Ge(111), with one H on each top Ge atom, etch step (*Ge)Ge(OH)3 + H2O(g) + NH3(g) → *GeH + Ge(OH)4(g) + NH3(g) (H2O breaking the last Ge-Ge back bond, with NH3 as the proton's relay; once the site has reacted with 2 H2O), 1.25 nm² cell by rev-vdW-DF2//r²SCAN+rVV10 (remark: not checked against measurements; may include the relief of strain in an etched pit) → reaction energy from separated reactants to separated products 0.13 eV, reaction energy from separated reactants to adsorbed products -0.51 eV, ΔE_des for removal of both gas-phase products 0.64 eV